Calculated properties

Within TASK, interstitial hydrogen near the interfaces of a HfO2/SiO2 bilayer dielectric on Si(110) (5.2 Å into the amorphous HfO2 from interface 3, the second interface of SiO2 with HfO2, bonded to 1 O at charge +1, bonded to 2 Hf at charge -1) (remark: one site in one model; its depth differs with its charge; the same calculation in HSE06 missed its lab check) is found to have an Et − Ev (+1/-1), Si of 0.45 eV.
a Si monovacancy near the interface between Si3N4 and Si(001) (2.5 Å into the Si from interface 2, Si coordination 4) was studied in HSE06 (remark: one site in one model; one charge is only metastable; includes a wider rearrangement of the stack; not converged with the cell's size; this method missed its lab check), where its Et − Ev (0/-1), Si equals 1.14 eV, its E_CBM(Si) − ε(0/-1) equals -0.01 eV, its defect level (0/-1) above EV of a-Si3N4 equals 2.56 eV and its trap level (0/-1) below EC of a-Si3N4 equals 1.89 eV.
A Si dangling bond (backed by three Si, a centre of the Pb family) near the interface of SiO2 on Si(111) (1.1 Å into the Si from interface 1) was studied in HSE06 (remark: one site in one model; this method failed its lab check), where its Et − Ev (+1/0), Si equals 0.15 eV, its E_CBM(Si) − ε(+1/0) equals 0.97 eV, its defect level (+1/0) above EV of a-SiO2 equals 3.65 eV, its trap level (+1/0) below EC of a-SiO2 equals 3.82 eV, its Et − Ev (0/-1), Si equals 1.07 eV and its E_CBM(Si) − ε(0/-1) equals 0.06 eV.
Within TASK, H_i close to the Si(001)–Si4O5N2 boundary (0.9 Å into Si from interface 2, 1 N bond(s) at q = +1, 1 Si bond(s) at q = -1) (remark: one site in one model; a metastable level in HSE06; the same calculation in HSE06 missed its lab check) is found to have an Et − Ev (+1/0), Si of 0.79 eV.